Within r2SCAN, LaCo5 (Imma) is found to have a formation energy of 0.04 eV atom⁻¹.

Within r2SCAN, Sn2FeLa6S14 (#143) is found to have a formation energy of -1.83 eV atom⁻¹.

C18H30N4S2 (#2) was studied in r2SCAN+rVV10, where its formation energy equals -0.10 eV atom⁻¹.

ordered W0.75Mo0.25Te2 (#187) was studied in r2SCAN+rVV10, where its formation energy equals -0.14 eV atom⁻¹.

antiperovskite AlLu3C was studied in r2SCAN, where its formation energy equals -0.58 eV atom⁻¹.

Within r2SCAN, AuMgP (#156) is found to have a formation energy of -0.44 eV atom⁻¹.

Within r2SCAN+rVV10, CuY3Te2 (#12) is found to have a formation energy of -1.08 eV atom⁻¹.

Cs4PaU3S12 (Im-3m) was studied in r2SCAN+rVV10, where its formation energy equals -1.71 eV atom⁻¹.